First-principles data

We ran r²SCAN ΔSCF on r²SCAN+rVV10 geometries on a surface Hf atom (bonded to 5 O, and to C of the adsorbate; 1.6 Å below the adsorbate-free surface's top heavy atom) beside intact adsorbed C2H2 on OH-terminated m-HfO₂(1̄11) (terminal OH: 2.3 nm⁻², bridging OH: 2.3 nm⁻²) (coverage 0.76 per nm²) (remark: its lab check passed, but had no case like this; a bond of the surface opens; less sure for a transition metal in a compound) and found that its core-level Hf 4f7/2 binding-energy shift (relative to the substrate's own line) is -0.23 eV, its initial-state part of the Hf 4f7/2 shift (relative to the substrate's own line) is -0.38 eV and its final-state (screening) part of the Hf 4f7/2 shift (relative to the substrate's own line) is 0.15 eV.